1. pristine (0001) facet of β-phase Si3N4, Cl atom (bonded to Si) of intact adsorbed SiCl4, surface coverage 0.67 nm⁻²: HSE06 ΔSCF on r2SCAN+rVV10 geometries (remark: not checked against measurements; the surface is metastable, as it has a lower form; at best metastable, as a reacted form is lower; less sure, as electrons probably drifted into a level that the hole pulls down) core-level Cl 2p3/2 binding-energy shift (relative to Cl bonded to Si in gaseous SiCl4) -0.80 eV
2. bare C54-TiSi2(001) versus amorphous SiO2 with 4.1 OH per nm², initial uptake of bis(acetylacetonato)dicarbonylruthenium with no inhibitor, precursor at 10 Pa: transition-state theory on r2SCAN+rVV10 (no better than guessing on published processes) (remark: this method missed its lab check on sticking probabilities; first steps on ideal surfaces, not a film's selectivity; one patch of a glass that a learned potential made; the slab has a lower form; this approach missed its lab check on selectivity; uptake on SiO2 is rough; uptake on TiSi2(001) may be too high) log10 of the uptake rate on TiSi2(001) over that on SiO2 (250 °C) 11.9, log10 of the uptake rate on TiSi2(001) over that on SiO2 (350 °C) 10.4